Simulation summary

Zr4ZnC2Bi (space group P-6m2, #187), neutral Zr antisite on the Bi site (Zr_Bi), supercell of 32 atoms | r²SCAN+D3(BJ)-ATM | N(E) within ~0.4 eV of EF: 0.620 states/eV per atom